Within HSE06, a S-on-O substitution (S_O) in cubic magnesium oxide (MgO) (#225) (M_tot = 1 μ_B at q = +1, M_tot = 0 μ_B at q = 0) (remark: such values missed their lab check) is found to have a lattice relaxation energy in charge state +1, starting from the relaxed structure of charge state 0 of 0.84 eV, a S (q = +1, from the q = 0 geometry) of 13, a ħΩ (charge +1, +1/0 configuration coordinate) of 51 meV, a lattice relaxation energy in charge state 0, starting from the relaxed structure of charge state +1 of 1.00 eV, a S (q = 0, from the q = +1 geometry) of 15 and a ħΩ (charge 0, +1/0 configuration coordinate) of 58 meV.